DFT results

Within HSE, a N vacancy (V_N) in BaHfN2 in P4/nmm, no. 129 (2c (0.25, 0.25, 0.68)) (remark: further charges may be stable) is found to have an E(+2/+1) - E_VBM of 0.95 eV, an E_CBM - E(+2/+1) of 1.34 eV, an E(+1/0) - E_VBM of 2.29 eV and a donor ionization energy (+1/0) of 0.00 eV.

Within HSE, the random-alloy phase of Sr0.375Ca0.625SiO3 in P-1, no. 2 is found to have a computed SOC-corrected band gap of 6.38 eV, a computed smallest valence-to-conduction band separation at the same k-point of 6.39 eV and a computed band gap bowing parameter of 0.26 eV.

A Li-on-In antisite (Li_In) in orthorhombic LISe was studied in DD-RSH-CAM, where its E(0/-2) - E_VBM equals 1.78 eV and its E_CBM - E(0/-2) equals 1.53 eV.

A random alloy of Co1.5Rh0.5MnAl in Fm-3m was studied in r²SCAN, where its average volume per atom equals 12 A^3/atom.

The (10-1) facet of IrLa4SSe2 in P2/m, no. 10 (terminated by La2SeS over La2IrSe) was studied in r2SCAN+rVV10, where its work function Φ equals 2.3 eV.

The random-alloy phase of Co0.75Mn0.25B in Pnma, no. 62 was studied in r²SCAN, where its formation enthalpy equals -0.3 eV per atom.

Within r²SCAN, the (10-11) facet of Al2NTi6 in P-3m1, no. 164 (terminated by 2 Ti over TiAl) is found to have a work function Φ of 3.7 eV.

The (10-14) facet of calcium carbodiimide in R-3m, no. 166 (terminated by N over CaC, from the bulk band edges) was studied in r²SCAN, where its ionisation energy equals 5.7 eV.